Simulation summary

formula	space group	theory	remark	result	experimental value
monoclinic Rb<sub>2</sub>KSbBr<sub>6</sub>	P2<sub>1</sub>/c	r2SCAN+rVV10	-	electrons per atom (filled shells, Sb 5p) 2.1; electrons per atom (filled shells, Br 4p) 5.6; band centre from the valence band top (filled shells, Br 4p) -1.62 eV	-
cubic Sr<sub>2</sub>MnScO<sub>6</sub> (strontium manganese scandium oxide)	Fm-3m	r2SCAN+U	metallic, and in good metals electrons carry most of the heat	bulk over shear modulus 1.71; longitudinal sound speed 7.58 km/s; transverse sound speed 4.35 km/s; mean sound speed 4.83 km/s; Debye temperature 624 K; minimum lattice thermal conductivity 1.7 W/(m K)	-
orthorhombic Al<sub>2</sub>Se<sub>3</sub> (aluminum selenide)	Pnma	HSE06	-	calculated band gap 3.16 eV	Al2Se3 (defect wurtzite, P63mc): band gap = 3.1 eV (300 K)
monoclinic K<sub>3</sub>YAc<sub>2</sub>Se<sub>6</sub> (potassium yttrium actinium selenide)	C2/m	r2SCAN+rVV10	-	calculated least direct gap 2.74 eV; calculated band gap with spin-orbit coupling 2.47 eV	-
Na2SmBiS4	P2/m	HSE06	4f levels left out	calculated band gap 2.67 eV	-
monoclinic Ba<sub>2</sub>Ni(PO<sub>4</sub>)<sub>2</sub>	P2<sub>1</sub>/c	r2SCAN+U	-	field gradient Vzz (Ni) 2.61 ×10²¹ V/m²; field gradient's asymmetry (Ni) 0.42; quadrupole coupling size (Ni) 10.2 MHz; highest NQR line (Ni) 5.26 MHz	-
hexagonal MgAgZn intermetallic	P-6m2	r2SCAN	-	interband ε2 (0.5 eV) 55; interband ε2 (0.75 eV) 55; interband ε2 (1 eV) 45; interband ε2 (1.25 eV) 35; interband ε2 (1.5 eV) 25; interband ε2 (2 eV) 12	-
orthorhombic C<sub>12</sub>H<sub>18</sub>F<sub>4</sub>O<sub>6</sub>	P2<sub>1</sub>2<sub>1</sub>2	r2SCAN	-	r2SCAN gap without the coupling 5.68 eV	-